According to r2SCAN, the (10-11) rhombohedral Cd3Cu8Zr surface (space group #160) has a surface energy of 1.49 J/m².
At the r2SCANh level, monoclinic La7O48RuSb8Ti8 (space group #5) shows a volume of 13.2 Å³ per atom.
At the HSE06 level, Y2VO5 (space group Pnma) shows a formation energy of -3.39 eV per atom.
At the r2SCAN+rVV10 level, orthorhombic SSi (space group #36) shows a formation energy of -0.49 eV per atom.
At the r2SCAN level, the (131) monoclinic GaS2Tb3 surface (space group #12) shows a work function of 3.36 eV.
At the r2SCAN+rVV10 level, orthorhombic Cd5Se4Te (space group #44) shows a volume of 29.5 Å³ per atom.
According to r2SCAN, hexagonal P6Ta5 (space group #193) (without spin polarization) has a density of 9.78 g/cm³, a cohesive energy of 6.09 eV/atom and a states at Fermi level of 0.31 per eV per atom.
According to HSE06, monoclinic Br2Hg2S2Sn (space group #14) has a calculated band gap of 2.69 eV.
According to HSE06, monoclinic CuNbO3 (space group #12) has a formation energy of -2.07 eV per atom.
According to r2SCAN+rVV10, trigonal As2CsNa5 (space group #156) has a calculated band gap of 0.20 eV.
According to r2SCAN+rVV10, orthorhombic Sb2TeY3 (space group #71) has a formation energy of -1.51 eV per atom.
According to r2SCAN, cubic Fe7Ir (space group #229) has a formation energy of -0.10 eV per atom.
According to r2SCAN+rVV10, tetragonal Ag2Se4SiSr (space group #121) has a mean surface energy of the equilibrium shape of 0.45 J/m², a share of the equilibrium shape on its main form of face of 51 %, a flatness of the equilibrium shape of 1, an elongation of the equilibrium shape of 1.2, a sphericity of the equilibrium shape of 0.90 and a formation energy of a 5 nm particle of -0.766 eV per atom.
At the HSE06 level, hexagonal Cr5N6 (space group #193) shows a calculated band gap of 0.30 eV.
According to r2SCAN, the (010) surface of Pr5Eu (space group Cmmm) has an adsorption energy of whole H2 in r2SCAN of -0.30 eV.
According to r2SCAN+rVV10, tetragonal PdTi4Zn (space group #123) has an elongation of the equilibrium shape of 1, a flatness of the equilibrium shape of 1.105, a share of the equilibrium shape on its main form of face of 33 %, a mean surface energy of the equilibrium shape of 2.30 J/m², a formation energy of a 5 nm particle of -0.040 eV per atom and a sphericity of the equilibrium shape of 0.96.
At the r2SCAN+U level, triclinic FeMg14O32Si8Sr (space group #2) shows a bulk modulus of 128 GPa.
According to r2SCAN, monoclinic Fe7Ge3 (space group #12) has a calculated band gap of 0.00 eV.
At the r2SCAN level, rhombohedral PdTh2Zn16 (space group #160) shows a magnetic moment of 0.00 μB per atom.
At the r2SCAN level, tetragonal GeO4Sn (space group #109) shows a volume of 10.7 Å³ per atom.
According to r2SCAN, the (110) orthorhombic Pd2Te surface (space group #62) has a surface energy of 0.49 J/m².
According to r2SCAN+rVV10, trigonal Cl6FeZr (space group #163) has a barrier to sliding of 1.09 meV/Å² and a barrier to sliding, at the harder gap if there are two of 1.12 meV/Å².
According to a fit to the RPA's screening (on r2SCAN's bands), rhombohedral BSe (space group #166) has an inverse range of the screening of 1.30 Å⁻¹.
According to r2SCAN+rVV10, tetragonal AsIn4Se3 (space group #139) has an elongation of the equilibrium shape of 1, a flatness of the equilibrium shape of 1, a share of the equilibrium shape on its main form of face of 75 %, a mean surface energy of the equilibrium shape of 0.42 J/m², a formation energy of a 5 nm particle of -0.418 eV per atom and a sphericity of the equilibrium shape of 0.91.